{"compound": "tetragonal IrFe3", "space_group": "P4/mmm", "system": "neutral Ir_{Fe} (next to 4 Fe and 4 Ir), 32-atom simulation cell", "method": "DFT-PBEsol", "avg. 1NN radial relaxation around the defect (+ outward, − inward) [angstrom]": 0.060, "maximum host-atom displacement [angstrom]": 0.083}
{"compound": "orthorhombic NiNbTa", "space_group": "Fmmm", "system": "neutral V_{Ni}, 36-atom simulation cell", "method": "DFT-r2SCAN", "avg. 1NN radial relaxation around the defect (+ outward, − inward) [angstrom]": -0.035, "maximum host-atom displacement [angstrom]": 0.077}
{"compound": "rhombohedral Al2Au3", "space_group": "R-3m", "system": "neutral Al_{Au} (12-fold site), 35-atom simulation cell", "method": "DFT-r2SCAN", "avg. 1NN radial relaxation around the defect (+ outward, − inward) [angstrom]": -0.043, "maximum host-atom displacement [angstrom]": 0.085}
{"compound": "Nb2Mn3Ir", "space_group": "P63/mmc", "system": "neutral Mn-on-Nb antisite, 36-atom cell", "method": "DFT-r2SCAN", "avg. 1NN radial relaxation around the defect (+ outward, − inward) [angstrom]": -0.023, "maximum host-atom displacement [angstrom]": 0.093}
{"compound": "AgCuIn2Se2Te2", "space_group": "C2", "system": "neutral Te vacancy, 32-atom cell", "method": "DFT-r2SCAN", "avg. 1NN radial relaxation around the defect (+ outward, − inward) [angstrom]": -0.381, "maximum host-atom displacement [angstrom]": 1.197}
{"compound": "tetragonal NiPt2Fe", "space_group": "P4/mmm", "system": "neutral V_{Ni}, 32-atom simulation cell", "method": "DFT-r2SCAN", "avg. 1NN radial relaxation around the defect (+ outward, − inward) [angstrom]": -0.016, "maximum host-atom displacement [angstrom]": 0.037}
{"compound": "Pb5SnS6", "space_group": "C2/m", "system": "neutral Pb vacancy (site 3 of 3), 36-atom cell", "method": "DFT-r2SCAN", "avg. 1NN radial relaxation around the defect (+ outward, − inward) [angstrom]": 0.107, "maximum host-atom displacement [angstrom]": 0.251}
{"compound": "orthorhombic Hg2Cd2STe3", "space_group": "Pmm2", "system": "neutral V_{Cd} (next to 2 S and 2 Te), 32-atom simulation cell", "method": "DFT-r2SCAN", "avg. 1NN radial relaxation around the defect (+ outward, − inward) [angstrom]": -0.117, "maximum host-atom displacement [angstrom]": 0.296}